First-principles data

* tetragonal SrAgPt2Sn in I-4m2, tetragonal: DFT (PBEsol) incompressibility 100 GPa
* NaCu2PSe2S2 in Fmm2: PET-OMAD-S (machine-learned potential) incompressibility 56 GPa
* cubic Ir3PtSn8 in Pm-3m, cubic: HSE06 hybrid DFT incompressibility 126 GPa
* Na2BaSrSb2 in P-4m2: N12 incompressibility 23 GPa